Computed values

| Crystal | Case | Method | Remark | Result |
|---|---|---|---|---|
| glassy InGaZnO4 | O atom (bonded to 2 In and 1 Zn; 3.26 Å from the defect) at interstitial H (charge -1; as a hydroxyl; nearest metals Ga at 2.4 Å, Zn at 2.6 Å, In at 2.8 Å, Ga at 3.1 Å and Zn at 3.3 Å) | r2SCAN | not checked against measurements; a learned potential made the glass; metals trap two of the electrons, and in HSE06 such forms are almost never as stable as charge +1; includes a lasting rearrangement of the glass; without the cell's charged background, about 0.2 eV higher per unit of positive charge; with the core hole its sign may differ | O 1s XPS binding energy shift (initial-state approximation) referenced to the mean of all O sites in the defect-free film -0.17 eV; initial-state ΔBE(O 1s) vs. the same atom without the defect -0.03 eV |
| low quartz (SiO2) | carbon–phosphorus defect pair (C_Si–P_Si), charge +1, C1 symmetry, local vibrational mode: the highest of 4 | HSE06 at r²SCAN's lattice | its lab check passed, but had no case like this | vibrational frequency in the harmonic approximation 1576 cm-1 |